Ca₂C₄N₄SeS₃ in P1, no. 1 | BLYP (remark: doubtful) | hole conductivity effective mass (directional harmonic mean): 1.729 mₑ
RuCo₂Ga in Fm-3m, no. 225 | HISS | C44: 118.8 GPa | largest atomic spin magnetic moment: 2.076 Bohr magnetons | Poisson's ratio ν_H in the Hill approximation: 0.271
InPS in P2₁/m, no. 11 | PET-OMAD-S (machine-learned potential) (remark: without LO-TO splitting) | top zone-centre optical mode: 364 cm⁻¹
InGa5P6 in Pmm2 | PET-OMat-S (machine-learned potential) | incompressibility: 72 GPa
RuCuP in F-43m | PBEsol | elastic Debye temperature θ_D: 407.8 K
Mg4Sb5As3 in P1 | PET-OMat-S (machine-learned potential) | ΔE_f: -0.17 eV atom⁻¹
Ba₂InBiO₆ in Fm-3m, no. 225 | vdW-DF2 | average volume per atom: 16.7 A^3/atom
Au₃SF₂ in Immm, no. 71, uniaxial strain ε = +0.8% along [100] | vdW-DF2 | density of states within about 0.2 eV of the Fermi energy: 0.287 states/eV per atom | strain energy E_s: 0.188 meV/atom | uniaxial stress (tension positive): 0.310 GPa